Calculated properties

orthorhombic YMoB4 [Pbam]
functional: Boltzmann equation in r²SCAN
share of the lattice thermal conductivity that is tunnelling between modes at 300 K by the Boltzmann equation in r2SCAN: 0.67 %
ratio of the best direction's lattice thermal conductivity to the worst's at 300 K by the Boltzmann equation in r2SCAN: 1.25
lattice thermal conductivity in its worst direction at 300 K by the Boltzmann equation in r2SCAN: 39.16 W/(m K)
mean width of the phonons, as a share of their frequency, at 300 K by the Boltzmann equation in r2SCAN: 0.39 %
mean lattice thermal conductivity in r2SCAN at 300 K: 43.6 W/(m K)

ZrGeO4 [I41/a]
functional: Boltzmann equation in r²SCAN
share of the lattice thermal conductivity that is tunnelling between modes at 300 K by the Boltzmann equation in r2SCAN: 3.00 %
ratio of the best direction's lattice thermal conductivity to the worst's at 300 K by the Boltzmann equation in r2SCAN: 1.59
lattice thermal conductivity in its worst direction at 300 K by the Boltzmann equation in r2SCAN: 9.52 W/(m K)
mean width of the phonons, as a share of their frequency, at 300 K by the Boltzmann equation in r2SCAN: 1.10 %
mean lattice thermal conductivity in r2SCAN at 300 K: 13.25 W/(m K)

monoclinic SrCaTi2Ge2O10 [P21]
functional: Boltzmann equation in r²SCAN
share of the lattice thermal conductivity that is tunnelling between modes at 300 K by the Boltzmann equation in r2SCAN: 24.21 %
ratio of the best direction's lattice thermal conductivity to the worst's at 300 K by the Boltzmann equation in r2SCAN: 1.30
lattice thermal conductivity in its worst direction at 300 K by the Boltzmann equation in r2SCAN: 2.86 W/(m K)
mean width of the phonons, as a share of their frequency, at 300 K by the Boltzmann equation in r2SCAN: 2.80 %
mean lattice thermal conductivity at 300 K by the Boltzmann equation in r2SCAN: 3.28 W/(m K)

monoclinic SrCoF5 [P21/c]
functional: Boltzmann equation in r²SCAN
share of the lattice thermal conductivity that is tunnelling between modes at 300 K by the Boltzmann equation in r2SCAN: 55.20 %
mean width of the phonons, as a share of their frequency, at 300 K by the Boltzmann equation in r2SCAN: 5.93 %

tetragonal BeCdGe2P4 [I-4]
functional: Boltzmann equation in r²SCAN
share of the lattice thermal conductivity that is tunnelling between modes at 300 K by the Boltzmann equation in r2SCAN: 0.28 %
ratio of the best direction's lattice thermal conductivity to the worst's at 300 K by the Boltzmann equation in r2SCAN: 1.22
lattice thermal conductivity in its worst direction at 300 K by the Boltzmann equation in r2SCAN: 17.59 W/(m K)
mean width of the phonons, as a share of their frequency, at 300 K by the Boltzmann equation in r2SCAN: 0.47 %
mean lattice thermal conductivity at 300 K by the Boltzmann equation in r2SCAN: 20.17 W/(m K)

MgCdSi2P4 [I-4]
functional: Boltzmann equation in r²SCAN+rVV10
share of the lattice thermal conductivity that is tunnelling between modes at 300 K by the Boltzmann equation in r2SCAN: 0.74 %
ratio of the best direction's lattice thermal conductivity to the worst's at 300 K by the Boltzmann equation in r2SCAN: 1.13
lattice thermal conductivity in its worst direction at 300 K by the Boltzmann equation in r2SCAN: 12.42 W/(m K)
mean width of the phonons, as a share of their frequency, at 300 K by the Boltzmann equation in r2SCAN: 0.74 %
mean lattice thermal conductivity in r2SCAN with dispersion forces at 300 K: 13.47 W/(m K)

trigonal PbBAsO5 [P31]
functional: Boltzmann equation in r²SCAN
share of the lattice thermal conductivity that is tunnelling between modes at 300 K by the Boltzmann equation in r2SCAN: 38.60 %
ratio of the best direction's lattice thermal conductivity to the worst's at 300 K by the Boltzmann equation in r2SCAN: 3.13
lattice thermal conductivity in r2SCAN at 300 K in the worst direction: 0.70 W/(m K)
mean width of the phonons, as a share of their frequency, at 300 K by the Boltzmann equation in r2SCAN: 6.22 %
mean lattice thermal conductivity at 300 K by the Boltzmann equation in r2SCAN: 1.20 W/(m K)

tetragonal AuInSe2 [I-42m]
functional: Boltzmann equation in r²SCAN
share of the lattice thermal conductivity that is tunnelling between modes at 300 K by the Boltzmann equation in r2SCAN: 4.51 %
ratio of the best direction's lattice thermal conductivity to the worst's at 300 K by the Boltzmann equation in r2SCAN: 3.12
lattice thermal conductivity in its worst direction at 300 K by the Boltzmann equation in r2SCAN: 1.08 W/(m K)
mean width of the phonons, as a share of their frequency, at 300 K by the Boltzmann equation in r2SCAN: 1.84 %
mean lattice thermal conductivity in r2SCAN at 300 K: 2.61 W/(m K)

Y2CuSe [Cmcm]
functional: Boltzmann equation in r²SCAN+rVV10
share of the lattice thermal conductivity that is tunnelling between modes at 300 K by the Boltzmann equation in r2SCAN: 3.80 %
mean width of the phonons, as a share of their frequency, at 300 K by the Boltzmann equation in r2SCAN: 1.01 %

orthorhombic ZrGeTe4 [Cmc21]
functional: Boltzmann equation in r²SCAN+rVV10
share of the lattice thermal conductivity that is tunnelling between modes at 300 K by the Boltzmann equation in r2SCAN: 1.00 %
ratio of the best direction's lattice thermal conductivity to the worst's at 300 K by the Boltzmann equation in r2SCAN: 7.31
lattice thermal conductivity in r2SCAN with dispersion forces at 300 K in the worst direction: 1.01 W/(m K)
mean width of the phonons, as a share of their frequency, in r2SCAN with dispersion forces at 300 K: 1.4 %
mean lattice thermal conductivity at 300 K by the Boltzmann equation in r2SCAN: 3.70 W/(m K)

orthorhombic K2PdP2 [Cmcm]
functional: Boltzmann equation in r²SCAN
share of the lattice thermal conductivity that is tunnelling between modes at 300 K by the Boltzmann equation in r2SCAN: 11.75 %
ratio of the lattice thermal conductivity in r2SCAN at 300 K in the best direction to that in the worst: 1.83
lattice thermal conductivity in r2SCAN at 300 K in the worst direction: 0.80 W/(m K)
mean width of the phonons, as a share of their frequency, in r2SCAN at 300 K: 3.5 %
mean lattice thermal conductivity at 300 K by the Boltzmann equation in r2SCAN: 1.07 W/(m K)

Th2S3-type Ti2O3 [Pnma]
functional: Boltzmann equation in r²SCAN
share of the lattice thermal conductivity that is tunnelling between modes at 300 K by the Boltzmann equation in r2SCAN: 2.13 %
ratio of the best direction's lattice thermal conductivity to the worst's at 300 K by the Boltzmann equation in r2SCAN: 1.85
lattice thermal conductivity in its worst direction at 300 K by the Boltzmann equation in r2SCAN: 14.12 W/(m K)
mean width of the phonons, as a share of their frequency, at 300 K by the Boltzmann equation in r2SCAN: 0.63 %
mean lattice thermal conductivity in r2SCAN at 300 K: 18.7 W/(m K)
experiment: Ti2O3 (corundum type, R-3c): thermal conductivity = 4.4 W/(m K) (298 K, lattice part)